Simulation summary

BaGdAuSe$_{3}$ (Cmcm), Mössbauer hyperfine parameters of 197Au / r2SCAN+rVV10 / quadrupolar splitting for Au -1.00 mm/s / electric field gradient V$_{zz}$ at Au -8.43 ×10²¹ V/m² / (V$_{xx}$ − V$_{yy}$)/V$_{zz}$ at the Au site 0.87
FeVO$_{4}$·H$_{2}$O (P-1) / r2SCAN+SOC / Fe orbital moment for magnetization along [−0.15 1 −0.58] 0.014 Bohr magnetons / Fe orbital moment for magnetization along [1 0.40 0.10] 0.013 Bohr magnetons
TiIrAuZn (P4mm), Mössbauer hyperfine parameters of 193Ir / r2SCAN / quadrupolar splitting for Ir 0.25 mm/s / electric field gradient V$_{zz}$ at Ir 1.63 ×10²¹ V/m² / (V$_{xx}$ − V$_{yy}$)/V$_{zz}$ at the Ir site 0.00
Ca$_{2}$CrTaO$_{6}$ (I4/m) / r2SCAN+SOC / MAE per unit volume -0.050 MJ/m³ / magnetocrystalline anisotropy energy -0.036 meV per magnetic atom
Li$_{4}$GeO$_{4}$ (Cmcm), $\mathrm{Sb_{Ge}}$, in the growth that favours it most / r2SCAN with HSE06 band edges / formation energy at the VBM for charge state +1 -2.13 eV / formation energy at the VBM for charge state 0 1.63 eV / formation energy at the VBM for charge state -1 6.28 eV
CuInCrS$_{4}$ (Imma) / r2SCAN+SOC / orbital contribution to the Cr magnetic moment with spins oriented along the a axis -0.017 Bohr magnetons / orbital contribution to the Cr magnetic moment with spins oriented along the c axis -0.018 Bohr magnetons
HfPd$_{12}$Au$_{6}$ (R-3) / r2SCAN / electric field gradient V$_{zz}$ at Hf -2.71 ×10²¹ V/m² / Hf quadrupolar coupling constant C$_{Q}$ (absolute value) 220 MHz / highest pure quadrupole resonance frequency of hafnium 47.2 MHz / electric field gradient V$_{zz}$ at Au -1.59 ×10²¹ V/m² / (V$_{xx}$ − V$_{yy}$)/V$_{zz}$ at the Au site 0.91
La$_{2}$IrSn$_{4}$ (Amm2), Mössbauer hyperfine parameters of 193Ir / r2SCAN / quadrupolar splitting for Ir -0.70 mm/s / electric field gradient V$_{zz}$ at Ir -4.32 ×10²¹ V/m² / (V$_{xx}$ − V$_{yy}$)/V$_{zz}$ at the Ir site 0.52
Cr$_{4}$VTe$_{8}$ (P-3m1) / r2SCAN+SOC / MAE per unit volume 0.92 MJ/m³ / magnetocrystalline anisotropy energy 0.38 meV per magnetic atom / magnetocrystalline anisotropy field μ₀H_A 4.8 T / hardness parameter κ 2.25 / theoretical (BH)_max 45 kJ/m³
omega-WB$_{2}$, positive charge carriers (holes) / r2SCAN+SOC (remark: The undoped crystal's own electrons and holes change the coefficient by 10 μV/K or more up to 10²¹ per cm³ at 300 K, up to 10²¹ at 600 K and up to 10²¹ at 900 K, and the second set's often at heavier doping and lower temperature too. Those values, of which some even have their sign reversed, hang on the overlap, and on giving electrons and holes the same relaxation time. r2SCAN can close a real gap) / S (300 K, doping 1e+18 cm⁻³) -3 μV K⁻¹ / S (300 K, doping 1e+19 cm⁻³) -3 μV K⁻¹ / S (300 K, doping 1e+20 cm⁻³) -3 μV K⁻¹
K2UO4 (I4/mmm), Sm on U's site / r2SCAN with HSE06 band edges (remark: 4f levels left out) / charge-state transition level (2-/3-) under the CBM 0.79 eV
C$_{10}$H$_{8}$Hg$_{2}$N$_{6}$S$_{4}$ (C2/c) / r2SCAN+rVV10 / electric field gradient V$_{zz}$ at Hg -42.5 ×10²¹ V/m² / (V$_{xx}$ − V$_{yy}$)/V$_{zz}$ at the Hg site 0.33 / Hg quadrupolar coupling constant C$_{Q}$ (absolute value) 398 MHz / highest pure quadrupole resonance frequency of mercury 202 MHz
CaYAuTe3 (P21/m) / r2SCAN+rVV10 / electric field gradient V$_{zz}$ at Au 11.1 ×10²¹ V/m² / (V$_{xx}$ − V$_{yy}$)/V$_{zz}$ at the Au site 0.54 / Au quadrupolar coupling constant C$_{Q}$ (absolute value) 146 MHz / highest pure quadrupole resonance frequency of gold 76.7 MHz
Li$_{2}$RuBr$_{6}$ (P-31m) / r2SCAN+SOC / MAE per unit volume 0.38 MJ/m³ / magnetocrystalline anisotropy energy 0.53 meV per magnetic atom
V$_{2}$FeB$_{2}$ (Immm) / r2SCAN / T$_{C}$ 351 K
Sr3SbN (P63/mmc), electrons / HSE06+SOC / peak thermoelectric power factor per relaxation time at 300 K 10 ×10¹⁰ W/(m K² s) / peak thermoelectric power factor per relaxation time at 600 K 25 ×10¹⁰ W/(m K² s) / peak thermoelectric power factor per relaxation time at 900 K 39 ×10¹⁰ W/(m K² s)
RbC$_{4}$N$_{5}$ (P2$_{1}$/c), positive charge carriers (holes) / r2SCAN+SOC (remark: The holes are so heavy that they may hop rather than move in bands, which the calculation assumes) / peak thermoelectric power factor per relaxation time at 900 K 1.6 ×10¹⁰ W/(m K² s)
K$_{2}$AuP (Cmcm) / r2SCAN+rVV10 / electric field gradient V$_{zz}$ at Au -57.4 ×10²¹ V/m² / (V$_{xx}$ − V$_{yy}$)/V$_{zz}$ at the Au site 0.14
RbHg2RuBr8 (P-1) / r2SCAN+rVV10 / electric field gradient V$_{zz}$ at Hg -29.6 ×10²¹ V/m² / (V$_{xx}$ − V$_{yy}$)/V$_{zz}$ at the Hg site 0.72
DyCuSn (P6$_{3}$mc), $\mathrm{V_{Sn}}$ (q = 0), Sn-rich / r2SCAN (remark: ends as Cu on Sn's site beside a vacancy of Cu) / change in total magnetic moment excluding 4f moments 0.0 Bohr magnetons
V3Cr2Ga2 (C2/m) / r2SCAN+SOC / MAE per unit volume 0.068 MJ/m³ / magnetocrystalline anisotropy energy 0.0080 meV per magnetic atom
CrMnAl (P3m1) / r2SCAN+SOC / MAE per unit volume 0.060 MJ/m³ / magnetocrystalline anisotropy energy 0.0079 meV per magnetic atom
BaAuIn$_{2}$Sn (I4mm) / r2SCAN / electric field gradient V$_{zz}$ at Au -6.33 ×10²¹ V/m² / (V$_{xx}$ − V$_{yy}$)/V$_{zz}$ at the Au site 0.00
Ag$_{2}$HgGeTe$_{2}$S$_{2}$ (C2) / r2SCAN+rVV10 / electric field gradient V$_{zz}$ at Hg 20.4 ×10²¹ V/m² / (V$_{xx}$ − V$_{yy}$)/V$_{zz}$ at the Hg site 0.76 / Hg quadrupolar coupling constant C$_{Q}$ (absolute value) 191 MHz / highest pure quadrupole resonance frequency of mercury 104 MHz